DFT results

## La4N3 (R-3m)
r2SCAN+D4 results
calculated E$_{g}$: 0.00 eV

## Ce$_{2}$NiRu (10$\bar{2}$) (P2$_{1}$/c), NM calculation
DFT-r2SCAN results
specific surface energy: 1.08 J m⁻²